First-principles data

crystal  case  method  remark  result
SiO2(101) (α-cristobalite, 4.9 OCH3 nm⁻²)  surface O atom (bonded to 2 Si; 2.7 Å below the surface's top heavy atom; one of 16 alike)  r2SCAN ΔSCF on r2SCAN+rVV10 geometries  its lab check passed, but had no case like this  O 1s CEBE (vs. vacuum, calibrated to one measured line) 536.99 eV; O 1s CLS relative to the substrate component 0.14 eV; O 1s XPS shift due to initial-state effects, measured from the substrate's own peak -0.01 eV; final-state component of the O 1s CLS (referenced to the substrate line) 0.15 eV
amorphous HfO2 surface at a coverage of 6.7 F atoms per nm²  -  HSE06 ΔSCF on r2SCAN+rVV10 geometries  its lab check passed, but had no case like this; one small patch, and a learned potential made the glass; the surface is metastable, as it has a lower form  interior O 1s XPS peak position (ca. 7 Å deep) on a vacuum-referenced binding-energy scale calibrated with one measured line 535.63 eV